Task: estimate the HSE06 result for a neutral vacant As site (Va_As) (8-fold site) in tetragonal neptunium diarsenide in P4/nmm (simulation box of 24 atoms).
Answer: DOS near EF (about ±0.4 eV) 0.294 states/eV per atom, spin polarisation in the vicinity of the Fermi level 14.33 %, total spin moment ms of the cell 24.38 Bohr magnetons and max. atomic spin moment ms 2.974 Bohr magnetons

Q: What does r2SCAN give for Br substituting for Cl in Cs2CdSnCl6 in Fm-3m (1 in 18)?
A: The substitution energy is 0.3 eV.

Task: estimate the r2SCANh result for stannite ZnCu2SiTe4.
Answer: calculated widest band gap in the vicinity of the Fermi level 1.134 eV and calculated HOMO-LUMO energy gap ΔEHL 1.134 eV
Experiment gives it a band gap of 1.47 eV (stannite, 300 K, direct).

Q: What does PBEsol give for monoclinic CuTa5 in C2/m?
A: The DOS near EF (about ±0.2 eV) is 0.808 states/eV per atom, the isotropic shear modulus μ (Hill approximation) is 64.52 GPa, the E_VRH is 175.0 GPa, the Poisson's ratio (Voigt–Reuss–Hill average) is 0.356, the longitudinal sound speed in the polycrystalline material is 4.250 km/s and the vt (polycrystal) is 2.010 km/s.

Q: What does r2SCAN give for Ga replacing Cd (Ga_Cd) in wurtzite-stannite CdCu2SiS4 (1 in every 4 substituted)?
A: The calculated widest band gap in the vicinity of the Fermi level is 0.433 eV and the calculated HOMO-LUMO energy gap ΔEHL is 0.128 eV.
Experiment gives undoped CdCu2SiS4 (orthorhombic, Pmn21) a band gap of 2.45 eV.

Task: estimate the PBEsol result for Mo replacing vanadium (Mo_V) in rutile vanadium dioxide in P4_2/mnm (1 in every 8 substituted).
Answer: substitution energy 1.5 eV

Q: What does r2SCAN+D3(BJ)-ATM give for Be replacing Zn (Be_Zn) in zinc telluride (1 in every 16 substituted)?
A: The substitution energy is 0.3 eV.

Q: What does PBEsol give for hexagonal SnCa6Sr6Si5 in P-6?
A: The ΔEf is -0.5 eV/atom.

Task: estimate the HSE06+D3 result for a sheet of LaH2I in R-3m (2 layers).
Answer: thickness between the outermost atoms 19.32 Å and average interlayer spacing 11.45 Å

Q: What does r2SCAN give for a tetragonal PdNb2Si2(100) slab in P4/mbm (12.8 Å slab)?
A: The surface energy per unit area is 2.5 J/m2.

Task: estimate the HSE06 result for tetragonal Au3InSr4N4 in I4mm.
Answer: calculated electronic band gap 0.0 eV

Task: estimate the r2SCAN+SOC result for the (010) surface of V4Rh in C2/m (4.1 Å film).
Answer: DOS near EF (about ±0.2 eV) 1.083 states/eV per atom

Task: estimate the MACE-MPA-0 (machine-learned potential) result for orthorhombic SnInAgCuNi2 in Amm2.
Answer: alloy formation enthalpy from the Amm2 parent compounds Ni2CuAgIn2 and Ni2CuAgSn2 -15.09 meV/atom

Q: What does r2SCAN give for a (100) film of HfZrMo (about 8 Å thick, with Ti for the outermost Zr)?
A: The work function is 3.3 eV.

Task: estimate the HSE06 result for a monoclinic ZnLiNaSe2(010) slab in C2/m (6.1 Å slab).
Answer: calculated minimum direct energy gap 2.072 eV

Q: What does HSE06 give for orthorhombic NbY3O7 in C222_1?
A: The calculated widest band gap in the vicinity of the Fermi level is 4.416 eV and the calculated HOMO-LUMO energy gap ΔEHL is 4.416 eV.

Task: estimate the LDA result for K replacing Ba (K_Ba) in cubic YBaB12 in Fm-3m (1 in every 4 substituted).
Answer: DOS near EF (about ±0.4 eV) 0.065 states/eV per atom

Task: estimate the HSE03 result for a tetragonal Hg3SeTe2(100) slab in I-4m2 (6.8 Å slab).
Answer: ionization potential (IP) 5.3 eV

Task: estimate the PBEsol result for Bi replacing W (Bi_W) in scheelite-type barium tungstate (1 in every 4 substituted).
Answer: total spin moment ms of the cell 1 Bohr magnetons and max. atomic spin moment ms 0.157 Bohr magnetons

Q: What does MACE-MPA-0 (machine-learned potential) give for D022-Ni3Ti?
A: The ΔEf is -0.4 eV/atom.
As measured, Ni3Ti (P63/mmc) has a formation enthalpy of -0.36317 eV/atom (298 K).

Q: What does PET-OMAD-S+D3(BJ) (machine-learned potential) give for trigonal HgCd3Te4 in P3m1?
A: The volume is 33 Å^3/atom.

Task: estimate the PBEsol result for the (100) surface of HoCrO4 in I41/amd (10.7 Å film) (remark: doubtful).
Answer: max. atomic spin moment ms 3.699 Bohr magnetons

Task: estimate the vdW-DF2 result for Ge replacing C (Ge_C) (site 1 of 6) in trigonal WNb2Si3C6 in P3m1 (1 in every 24 substituted).
Answer: substitution energy 3.3 eV

Q: What does HSE06 give for Sn substituting for In (site 1 of 7) in In7P4As3 in R3m (1 in 21)?
A: The calculated widest band gap in the vicinity of the Fermi level is 0.574 eV and the calculated HOMO-LUMO energy gap ΔEHL is 0.000 eV.

Q: What does HSE06 give for orthorhombic AuIrLa3 in Cmcm?
A: The calculated electronic band gap is 0.0 eV.

Task: estimate the r2SCAN result for Ni substituting for Hf (4-fold site) in Hf3Ge2 in P4/mbm (1 in 18).
Answer: DOS near EF (about ±0.4 eV) 0.597 states/eV per atom

Task: estimate the HISS result for Ag substituting for Pd (site 2 of 5) in HfPd12In3 in P4/mmm (1 in 24).
Answer: DOS near EF (about ±0.4 eV) 0.247 states/eV per atom

Task: estimate the vdW-DF3-opt1 result for a cubic ZnAu(001) slab in P2_13 (7.5 Å slab) (remark: doubtful: it includes the strain energy of another functional's geometry).
Answer: surface energy per unit area 1.0 J/m2

Q: What does HSE06 give for Ir replacing Pt (Ir_Pt) (next to 2 Ag and 10 Pt) in hexagonal Ag3Pt13 in P-6m2 (1 in every 26 substituted) (remark: doubtful: it includes the strain energy of another functional's geometry)?
A: The substitution energy is 0.5 eV.

Q: What does PBEsol give for a tetragonal FeCuSr2O3S(100) slab in P4/nmm (5.8 Å slab) (remark: doubtful: a reported test of magnetic order or of stability may not show what is said of it)?
A: The net magnetic moment μ is 0.5 Bohr magnetons per atom.

Task: estimate the HSE06 result for a neutral H interstitial in La3CuN3 in P4/mmm (28-atom cell).
Answer: DOS near EF (about ±0.4 eV) 0.161 states/eV per atom

Q: What does LDA give for a monoclinic Cd4MgSeTe4(010) slab in Cm (6.8 Å slab) (remark: doubtful: it includes the strain energy of another functional's geometry)?
A: The surface energy per unit area is 0.4 J/m2.